DFT results

The reaction BuSH → SBu* + H* (by S-H scission, opening one of the surface's Si-O bonds; BuSH = butanethiol) on SiO₂(101) (α-cristobalite, NH₂ coverage 4.9 nm⁻²) (slab cell with a surface area of 1.63 nm²) was studied in HSE06-D3(BJ)//r2SCAN+rVV10 (remark: not checked against measurements; the slab has a lower form; the surface is metastable, as it has a lower form), where its final-state energy with products adsorbed, relative to reactants at infinite separation equals 1.06 eV.

the gas-phase ion-pair formation e⁻ + TiCp2Me → TiCpMe⁺ + Cp⁻ + e⁻ was studied in PBE0-D3(BJ)//ωB97X-D3(BJ) (remark: not checked against measurements), where its 0 K thermochemical threshold energy equals 8.30 eV.

a 5-atom Ni nanocluster on a single-layer 1T-HfS₂ nanosheet (most stable of the structures adsorbed flat) was studied in r2SCAN+rVV10, where its minimum intra-cluster Ni-Ni bond length equals 2.42 Å, its d_min to surface S equals 2.10 Å, its cluster net charge from Bader analysis equals 0.82 e, its net Hirshfeld spin moment of the cluster equals 0.3 μB and its E_adh (vs. isolated cluster at its as-adsorbed geometry, positive if bound) equals 12.07 eV.

Within r2SCAN-D4//ωB97X-D3(BJ), the gas-phase dissociative ionization e⁻ + Et2S2 → CH3CH2SSCH2CH2 + H⁺ + 2 e⁻ (parent molecule: diethyl disulfide) (remark: not checked against measurements) is found to have a 0 K thermochemical threshold energy of 17.62 eV.

SiGe (F-43m) with Al on 0.926% of the Si sites (2.2×10²⁰ cm⁻³) (ordered alloy, periodic array of neutral dopants, at the undoped r2SCAN lattice, no spin-orbit coupling) was studied in LAK on r2SCAN geometries (remark: not checked against measurements), where its carrier group velocity at the Fermi surface divided by that of the pristine host band, corrected for the array's zone folding equals 0.98, its Bloch character of the unfolded band at the Fermi energy equals 93 %, its projection of the band onto Al atoms at the Fermi surface equals 1.2 % and its Fermi-surface band character from the original atom on the dopant site, before substitution equals 0.4 %.

Within HSE06, an Hf atom at an interstitial site inside a suspended 1T-HfSe₂ monolayer (remark: the same atoms are lower as another defect; the spin is unsure; a carrier spreads over the cell; such sites, shapes and spins missed their lab check) is found to have a total magnetic moment (spin only) in charge state 0 of 2 μB.

WF6 adsorbed on bare θ-TaN(0001), ending in Ta (coverage 1.12 per nm², intact) was studied in vdW-DF2 (remark: the surface is metastable, as it has a lower form; at best metastable, as a reacted form is lower in r2SCAN+rVV10), where its shortest adsorbate–surface F–Ta distance equals 2.09 Å.

Within LAK on r2SCAN geometries, an In atom (neighbours O at 2.06, 2.06, 2.11 and 2.14 Å; nearest metal Ga at 3.02 Å; 2.18 Å from the defect) at an O vacancy (charge +1; the missing O was bonded to 3 In; nearest metals In at 1.9 Å, In at 2.0 Å, In at 2.2 Å, Zn at 3.1 Å and In at 3.2 Å) in amorphous InGaZnO₄ (remark: a learned potential made the glass; it may ionize in a larger cell; this form is never the stable one in HSE06) is found to have a s-orbital spin population in the atom's PAW sphere of 0.006 electrons, a np↑ − np↓ within the atomic PAW sphere of 0.003 electrons and a d spin density integrated over the atom's PAW sphere of 0.004 electrons.

Within B2GP-PLYP-D3(BJ)//ωB97X-D3(BJ), the gas-phase dissociative electron attachment e⁻ + In(tBu)2 → In(tBu) + tBu⁻ (remark: not checked against measurements) is found to have a 0 K thermochemical threshold energy of 0.83 eV.

the reaction CH3C(O)O* → CH2C(O)O* + H* on Mo(111) was studied in rev-vdW-DF2 (remark: this method missed its lab check), where its activation energy (Ea) relative to the adsorbed reactant state equals 0.85 eV.

Within harmonic transition-state theory on rev-vdW-DF2, the loss of one H atom from adsorbed CHC(C)NH₂ to the Co(0001) surface, leaving CC(C)NH₂* and H* (remark: this method missed its lab check on barriers) is found to have a log10 k_fwd (s⁻¹) at 200 °C of 7.6, a log10 k_fwd (s⁻¹) at 300 °C of 8.6, a log10 k_fwd (s⁻¹) at 400 °C of 9.3 and a 300 °C reverse rate constant per site at unit coverages, log10(k/s⁻¹) of 8.7.

Si_Al at the Al₃Sc(111)//Ti(0001) CSL interface (on the Al site 1.2 Å from the interface, 1 solute atom per 0.87 nm², 1:4 surface cell match, 0° rotation, Ti strained by -1.6% and -1.6%) was studied in r2SCAN (remark: not checked against measurements; an idealized interface, with no sites tried inside the Ti; a lower structure may exist; a lower, rearranged form isn't counted), where its E_seg relative to a substitutional site in bulk Al₃Sc (negative if bound) equals -0.49 eV.

The point defect Ag_La in hexagonal lanthana was studied in r2SCAN with HSE06 band edges (remark: a further charge may be stable), where its highest thermodynamically stable charge state equals 2 e and its lowest charge state that is stable equals -4 e.

Within optB88-vdW//rev-vdW-DF2, Co(CO)* dissociation to Co* + CO* over Al/Co-terminated CoAl(110) (remark: this method puts whole depositions too far uphill; the program warned about an electronic state) is found to have an energy change of the surface reaction, each species adsorbed on its own of -0.53 eV.

Within r2SCAN, Rh₃LaSi₂ in P6/mmm (remark: not checked against measurements; the lattice has imaginary phonons at 295 K in one or more functionals) is found to have a SF, summed over both spins of 17.2 Å⁻², an average Fermi velocity of 8.28 ×10⁵ m/s and a DOS at EF of 0.231 states/(eV atom).

Within r2SCAN, the Si monovacancy on the mixed Si–Ta termination of C40-type TaSi₂(112̄0) (without reconstruction, thermodynamically most stable termination) (remark: not checked against measurements; its lowest form is Si vacancy plus Si on Ta's site plus Ta on Si's site; this ideal face wouldn't be stable in equilibrium) is found to have a jump attempt frequency across [001] in Vineyard's harmonic transition state theory of 6.1 THz and an absolute value of the imaginary vibrational frequency at the transition state, across [001] of 4.3 THz.

Within HSE06 (partly with r2SCAN force constants) + T-matrix and Boltzmann transport, the point defect Zn_Ga in gallium antimonide-I (BTE-RTA, T = 300 K, q = -1, n_def = 1e20 cm⁻³, carrier-phonon scattering not included) (remark: the same calculation in r2SCAN missed its lab check on dopants that give free carriers; the defect's scattering is probably a little low) is found to have a phonon frequency at 50% thermal conductivity accumulation of 1.2 THz and a MFP at the 50% point of the phonon thermal conductivity accumulation function of 630 nm.

the gas-phase dissociative electron attachment e⁻ + AsOBr2 → AsBr2⁻ + O was studied in B2GP-PLYP-D3(BJ)//ωB97X-D3(BJ) (remark: not checked against measurements; a ground state's spin is unsure), where its 0 K thermochemical threshold energy equals 1.38 eV.

Within scalar-relativistic CCSD(T), an isolated pair of neutral F and Cr atoms (lowest electronic state found, relative to the separate atoms) (remark: not checked against measurements) is found to have an interaction energy ΔE_int at 0.125 Å of 10609.1 eV, an interaction energy ΔE_int at 0.15 Å of 7711.5 eV, an interaction energy ΔE_int at 0.25 Å of 2732.1 eV, an interaction energy ΔE_int at 0.3 Å of 1816.4 eV, an interaction energy ΔE_int at 0.35 Å of 1274.9 eV and an interaction energy ΔE_int at 0.4 Å of 916.4 eV.

Within PBEsol ΔSCF on r2SCAN+rVV10 geometries, a surface Al atom (bonded to 6 Ni and 3 Al, and to S of the adsorbate; 0.1 Å above the adsorbate-free surface's top heavy atom) beside intact adsorbed COS on clean NiAl(110) (adsorbate coverage of 1.08 per nm²) (remark: its lab check passed, but had no case like this; at best metastable, as a reacted form is lower) is found to have an Al 2p3/2 core-level shift with respect to the substrate line of 0.25 eV.

Within CCSD(T)//ωB97X-D3(BJ), the gas-phase dissociative electron attachment e⁻ + VI → V⁻ + I (remark: not checked against measurements; includes a large, rough spin-orbit shift) is found to have a 0 K thermochemical threshold energy of 2.42 eV.

the reaction CH3C(CH)OH* → CH2C(CH)OH* + H* on Ru(10-15) was studied in RPBE//rev-vdW-DF2, where its activation energy (Ea) relative to the adsorbed reactant state equals 0.90 eV.

gaseous SiHCl2⁻ (singlet, anion of: dichlorosilyl radical) was studied in ωB97X-D3(BJ), where its Hirshfeld charge on Si equals -0.15 e, its Hirshfeld charge on H equals -0.15 e and its Hirshfeld charge on each Cl atom equals -0.35 e.

the boron–copper neutral-atom pair in isolation (lowest state found, head-on (180° c.m. scattering), c.m. energies) was studied in scalar-relativistic MP2 (remark: not checked against measurements), where its minimum approach distance at an energy of 1000 eV equals 0.322 Å and its minimum approach distance at an energy of 3000 eV equals 0.1982 Å.